Task: estimate the SCAN result for orthorhombic NbPd₂ (space group Immm).
Answer: formation energy -0.5 eV/atom